Within r2SCAN with HSE06 band edges, a Mg-on-Ba antisite (MgBa) in Ba₂MgB₆O₁₂ (space group R3̄) (Δμ at the growth limit of lowest defect ΔH_f) is found to have a formation energy with Fermi level at valence band top (charge +1) of 0.75 eV.

Within r2SCAN with HSE06 band edges, an O substitutional on F (OF) in BaGaF₅ (space group P2₁2₁2₁) (4a site (0.02, 0.86, 0.0), most favorable growth conditions for the defect) is found to have a formation energy with Fermi level at valence band top (charge +2) of -1.06 eV.

Within r2SCAN with HSE06 band edges, a Cd-on-Cu antisite (CdCu) in wurtzstannite Cu₂CdGeS₄ (Δμ at the growth limit of lowest defect ΔH_f) (remark: further charges may be stable) is found to have a formation energy with Fermi level at valence band top (charge -1) of 3.14 eV.

Within r2SCAN with HSE06 band edges, As on Nb's site in ferroelectric LiNbO3 (space group R3c) (in the growth that favours it most) is found to have a formation energy with Fermi level at valence band top (charge -2) of 8.69 eV.

Within r2SCAN with HSE06 band edges, an As substitutional on Si (AsSi) in MnAlSi (space group I4mm) (Δμ at the growth limit of lowest defect ΔH_f) (remark: further charges may be stable) is found to have a formation energy with Fermi level at valence band top (charge +1) of 0.76 eV.

Within r2SCAN+rVV10 with HSE06 band edges, a Si substitutional on Sb (SiSb) in SrSb₂F₁₂ (space group P1̄) (Δμ at the growth limit of lowest defect ΔH_f) (remark: further charges may be stable) is found to have a formation energy with Fermi level at valence band top (charge 0) of 0.44 eV and a formation energy with Fermi level at valence band top (charge -1) of 4.56 eV.

Within r2SCAN+rVV10 with HSE06 band edges, Gd on Ca's site in Ca3In2As4 (space group Pnnm) (site 2a at 0 0 0, in the growth that favours it most) is found to have a formation energy with Fermi level at valence band top (charge +1) of 0.16 eV and a formation energy with Fermi level at valence band top (charge 0) of 1.03 eV.

Within r2SCAN with HSE06 band edges, an O-on-N antisite (ON) in Hf₃O₃N₂ (space group Cm) (2a site (0.82, 0, 0.06), most favorable growth conditions for the defect) is found to have a formation energy with Fermi level at valence band top (charge +1) of -2.87 eV and a formation energy with Fermi level at valence band top (charge -1) of 5.84 eV.

Within r2SCAN with HSE06 band edges, the vanadium vacancy (Vac(V)) in tetragonal scheelite BiVO₄ (space group I4₁/a) (Δμ at the growth limit of lowest defect ΔH_f) is found to have a formation energy with Fermi level at valence band top (charge +3) of 2.47 eV and a formation energy with Fermi level at valence band top (charge +2) of 2.57 eV.

Within r2SCAN with HSE06 band edges, interstitial N in InGa7N8 (space group Cm) (in equilibrium with the phases into which the crystal would decompose) is found to have a formation energy with Fermi level at valence band top (charge +3) of 1.50 eV.

Within r2SCAN with HSE06 band edges, a W-on-Lu antisite (WLu) in Lu₂WO₆ (space group P2₁2₁2₁) (4a site (0.01, 0.1, 0.47), most favorable growth conditions for the defect) (remark: further charges may be stable) is found to have a formation energy with Fermi level at valence band top (charge -3) of 15.18 eV.

Within r2SCAN+rVV10 with HSE06 band edges, the F self-interstitial (Fᵢ) in CaSn₂F₆ (space group P1̄) (Δμ at the growth limit of lowest defect ΔH_f) is found to have a formation energy with Fermi level at valence band top (charge +1) of -1.07 eV.

Within r2SCAN with HSE06 band edges, a vanadium substitutional on La in rhombohedral LaOF (Δμ at the growth limit of lowest defect ΔH_f) is found to have a formation energy with Fermi level at valence band top (charge +2) of -4.55 eV, a formation energy with Fermi level at valence band top (charge +1) of -1.66 eV, a formation energy with Fermi level at valence band top (charge 0) of 1.74 eV, a formation energy with Fermi level at valence band top (charge -1) of 6.12 eV, a formation energy with Fermi level at valence band top (charge -2) of 10.95 eV and a formation energy with Fermi level at valence band top (charge -3) of 16.33 eV.

Within r2SCAN+rVV10 with HSE06 band edges, a Ni substitutional on Bi (NiBi) in BaBi₂O₄ (space group C2/m) (Wyckoff position 4i (0.43, 0, 0.74), at the chemical potential limit that most favours the defect) is found to have a formation energy with Fermi level at valence band top (charge +1) of 0.52 eV.

Within r2SCAN with HSE06 band edges, F on O's site in cotunnite HfO2 (space group Pnma) (site 4c at 0.48 0.25 0.84, in the growth that favours it most) (remark: further charges may be stable) is found to have a formation energy with Fermi level at valence band top (charge 0) of 1.08 eV.

A La substitutional on Ba (LaBa) in Ba₄MgSi₂N₆ (space group Fddd) (16g site at (0.12, 0.12, 0.29), under growth conditions most favorable to the defect) was studied in r2SCAN with HSE06 band edges (remark: further charges may be stable), where its formation energy with Fermi level at valence band top (charge +1) equals -1.56 eV and its formation energy with Fermi level at valence band top (charge 0) equals 0.97 eV.

Within r2SCAN with HSE06 band edges, a La substitutional on Ba (LaBa) in Ba₂CaF₆ (space group Immm) (Δμ at the growth limit of lowest defect ΔH_f) (remark: further charges may be stable) is found to have a formation energy with Fermi level at valence band top (charge +1) of -7.09 eV, a formation energy with Fermi level at valence band top (charge -2) of 17.06 eV and a formation energy with Fermi level at valence band top (charge -3) of 25.70 eV.

A W substitutional on Mo (WMo) in Mo₂O₄(P₂O₇) (space group Pnma) (4c site (-0.0, 0.25, 0.22), most favorable growth conditions for this defect) was studied in r2SCAN with HSE06 band edges, where its formation energy with Fermi level at valence band top (charge +1) equals -0.83 eV and its formation energy with Fermi level at valence band top (charge 0) equals 0.33 eV.

A N substitutional on O (NO) in LiScO₂ (space group I4₁/amd) (Δμ at the growth limit of lowest defect ΔH_f) was studied in r2SCAN with HSE06 band edges, where its formation energy with Fermi level at valence band top (charge +2) equals -0.48 eV.

A Si substitutional on vanadium (Si(V)) in Ca₂VO₄Cl (space group Pbcm) (Δμ at the growth limit of lowest defect ΔH_f) was studied in r2SCAN with HSE06 band edges (remark: further charges may be stable), where its formation energy with Fermi level at valence band top (charge 0) equals 0.94 eV and its formation energy with Fermi level at valence band top (charge -1) equals 2.55 eV.

W on Nb's site in KNaLaNbO5 (space group P4/nmm) (in the growth that favours it most) was studied in r2SCAN with HSE06 band edges, where its formation energy with Fermi level at valence band top (charge +1) equals -3.71 eV, its formation energy with Fermi level at valence band top (charge 0) equals 0.51 eV and its formation energy with Fermi level at valence band top (charge -1) equals 5.47 eV.

A La substitutional on Ba (LaBa) in Ba₄RhSbO₈ (space group Cmmm) (Wyckoff position 4i (0, 0.35, 0), at the chemical potential limit that most favours the defect) was studied in r2SCAN with HSE06 band edges (remark: further charges may be stable), where its formation energy with Fermi level at valence band top (charge +1) equals -0.10 eV.

A Nb substitutional on Mo (NbMo) in TmMoO₄F (space group C2/m) (Δμ at the growth limit of lowest defect ΔH_f) was studied in r2SCAN with HSE06 band edges (remark: further charges may be stable), where its formation energy with Fermi level at valence band top (charge 0) equals 2.92 eV and its formation energy with Fermi level at valence band top (charge -1) equals 4.50 eV.

Within r2SCAN+rVV10 with HSE06 band edges, the Sr self-interstitial (Srᵢ) in Sr₄As₂O (space group I4/mmm) (Δμ at the growth limit of lowest defect ΔH_f) (remark: further charges may be stable) is found to have a formation energy with Fermi level at valence band top (charge +1) of 0.43 eV.